| Compound | Space group | Method | Calculated lowest direct bandgap [eV] |
|---|---|---|---|
| CaPb4S5 | Immm | DFT-PBEsol | 0.787 |